Q: What does DFT (PBE) give for the (11-20) facet of NaCrSe₂ [R-3m] (7.4 Å film)?
A: The largest on-site spin moment is 3.451 Bohr magnetons.

Q: What does DFT (PBE) give for the (110) facet of HfTiGe₂Si₂ [F222] (10.9 Å film)?
A: The density of electronic states g(E) within roughly 0.2 eV on either side of the Fermi level is 0.501 states/eV per atom.